{"compound": "tetragonal GeNi2SiTi2", "space_group": "#115", "method": "PBE0", "calculated band gap [eV]": 1.63}
{"compound": "monoclinic Be2S3Se3Zn4", "space_group": "#8", "method": "HSE06@PBE", "calculated band gap [eV]": 3.33}